First-principles data

[Sc(C4H4O6)(H2O)4]⁺ in aqueous solution, pentagonal bipyramidal, singlet, ligand bound by 1 alcohol OH and 2 carboxyl O, protonated at alcohol O and coordinated alcohol O; ligand, in any protonation state: L-tartrate; B3LYP-D4/C-PCM with no outer waters; length of the O–H bond to the most positive H atom: 0.970 Å; vibrational zero-point energy: 499.6 kJ/mol; coordination number of Sc: 7
the aqueous oxidation of the Si-H bond of Si(SiH3)(PH2)(OH)-H (a cluster model of silicon with phosphorus) by HO2⁻, 3 further explicit waters, etchant at 1 mol/L, multistep oxidation; DLPNO-CCSD(T)/CBS//B3LYP-D4 plus ωB97M-V/SMD solvation (remark: this method missed its lab check; the change with temperature is unreliable); common logarithm of the transition-state theory (TST) rate per bond per second in 1 molar etchant at 80 °C: 5.9
AlN, substitutional Ba on the Al site (BaAl); DD-RSH-CAM (remark: this charge state isn't settled); minimum Ba–N interatomic distance in charge state +3: 2.36 Å; distance of the Ba atom from the lattice site, charge +3: 0.02 Å
InGaZnO4 (P2/m), Ga–Zn complex (GaZn–ZnGa), Ga and Zn ordered in rows, charge +1, spin 1/2, about C1 symmetry, nucleus: Zn with 4 O at 1.93 to 2.05 Å, part of the defect, 2.49 Å from the atom with the most spin; DFT-HSE06 (remark: the isotropic part lacks core polarization); ⁶⁷Zn A-tensor principal value closest to zero: -19.9 MHz; middle ⁶⁷Zn A-tensor principal value (ordered by magnitude): -25.8 MHz; principal component of A(⁶⁷Zn) with the largest absolute value: -28.0 MHz
gas-phase reaction GeMe3(SiH3) → GeMe3 + SiH3; a collision-limit estimate on CCSD(T)//PBE0-D3(BJ) (remark: not checked against measurements); log10 of the upper limit to the high-pressure-limit rate constant (s⁻¹) at 200 °C: -15.7; log10 of the upper limit to the high-pressure-limit rate constant (s⁻¹) at 300 °C: -9.8; log10 of the upper limit to the high-pressure-limit rate constant (s⁻¹) at 400 °C: -5.6
uncovered, distorted (100) face of TaN in its cubic phase, C atom (in C3H9Si; bonded to 3 H and Si; C-Si 1.89 Å; one of 2 alike) of reacted SiMe3(NHSiMe3) (split into C3H10NSi (on Ta) and C3H9Si (on Ta)), adsorbed at a surface density of 0.65 × 10¹⁴ per cm²; r2SCAN+rVV10 (remark: the thin slab distorts; the surface is metastable, as it has a lower form; other products may be lower); smallest bond length d(C–H): 1.09 Å; longest C–H bond length: 1.10 Å; z − z(top heavy atom of the adsorbate-free surface): 3.1 Å
silicon-rich hydrogenated amorphous silicon nitride (SiN:H) with 13% H (modelled as Si52N56H16), one H2O molecule, at one cell's lowest site, centred 2.16 Å from the nearest atom of the undisturbed glass, closest contact H to N 1.86 Å; PBE0-D3(BJ) on r2SCAN+rVV10 geometries (remark: not checked against measurements; the glass is a bond-switching model; for the intact gas, which may also react with the glass); solution energy (relative to the free gas, negative if bound): -0.67 eV
isolated neutral Ca–Tc atom pair, CM-frame energies, classical scattering off the repulsive wall of the lowest electronic state found; scalar-relativistic r2SCAN (remark: not checked against measurements); diffusion cross-section Q⁽¹⁾ at E = 100 eV: 3.84 Å²; diffusion cross-section Q⁽¹⁾ at E = 300 eV: 2.41 Å²; diffusion cross-section Q⁽¹⁾ at E = 1000 eV: 1.31 Å²; diffusion cross-section Q⁽¹⁾ at E = 3000 eV: 0.646 Å²
reaction Ti(cyclo[CCHCHCHCH])* → Ti* + cyclo[CCHCHCHCH]* on Si-terminated C49-TiSi2(021) (axes a < c < b); optB88-vdW//rev-vdW-DF2 (remark: this method puts whole depositions too far uphill); reaction energy for separately adsorbed reactants and products: 1.49 eV
amorphous Al2O3 with a surface F density of 7.2 nm⁻², reaction F* + MoOCl4 → Cl* + MoOFCl3, surface cell area 1.11 nm²; r2SCAN+rVV10 (remark: one patch of a glass that a learned potential made; the slab has a lower form); d_TS(Mo–F) of the bond formed in the reaction: 2.07 Å; d_TS(Cl–Al) of the bond formed in the reaction: 2.21 Å; d_TS(Mo–Cl) of the bond cleaved in the reaction: 3.27 Å; d_TS(F–Al) of the bond cleaved in the reaction: 1.85 Å; lower limit on the imaginary-mode wavenumber at the TS: 78 cm⁻¹; ΔZPE‡ relative to the separated reactants: 0.03 eV
isolated neutral Br–Ba atom pair, most stable electronic state found, E = 0 for the dissociated atoms; scalar-relativistic CCSD(T) (remark: not checked against measurements); potential energy of interaction with the atoms 0.4 Å apart: 5284.9 eV; potential energy of interaction with the atoms 0.45 Å apart: 3748.6 eV; potential energy of interaction with the atoms 0.5 Å apart: 2757.3 eV; potential energy of interaction with the atoms 0.8 Å apart: 585.9 eV; potential energy of interaction with the atoms 0.9 Å apart: 373.7 eV; potential energy of interaction with the atoms 1 Å apart: 249.9 eV
decomposition of the SiCl adsorbate to Cl and Si adatoms on cobalt (0001); r2SCAN+rVV10//rev-vdW-DF2 (remark: not checked against measurements); reaction energy for separately adsorbed reactants and products: -0.19 eV
cyclo-C(CH2CH3)CH2CH2CH2CH adsorption structure on Ni(111); rev-vdW-DF2; nearest-neighbour C_ads–Ni_surf distance: 2.04 Å; maximum C–C bond distance in the adsorbate: 1.54 Å
Ge (Fd-3m), recoiling Ge atom, bonded to 4 Ge, 144-atom cell at 0 K, kicked about 3° off [-1-1-1], 69° from pointing at a bonded neighbour, on a line that passes 2.1 Å from the Ge atom 4.2 Å ahead, one trajectory after a recoil of 9.95 eV; HSE06 on r2SCAN geometries (remark: not checked against measurements); stored defect energy after relaxation: 6.20 eV
4H-SiC(0001) with bilayer-height steps and H termination away from the reaction site, reaction C2H4(g) → C2H4* (addition to dangling bonds; one C atom bonds to each site) at an atom of a step's edge and a top atom bonded to it (bare C and bare Si), 2.62 nm² supercell; rev-vdW-DF2//r2SCAN+rVV10 (remark: not checked against measurements); adsorption energy before reaction (negative if bound): -0.57 eV; product energy referenced to the separated reactants: -2.38 eV
Si(100)-(2×1), OH + H on every dimer, non-alternating (all OH on the same side of the dimer row), reaction O-H* + O-Si(SiCl3)Cl2* → (O)2Si(SiCl3)Cl* + HCl (later ligand exchange; following O-H* + Si2Cl6 → O-Si(SiCl3)Cl2* + HCl; the grafted Si is bonded to one O of the surface; SiCl3 = trichlorosilyl), 1.18 nm² supercell; ωB97M-V//r2SCAN+rVV10 (remark: r2SCAN+rVV10 missed its lab check on barriers; may be largely strain); activation energy: 1.05 eV; reverse barrier from the adsorbed products: 0.38 eV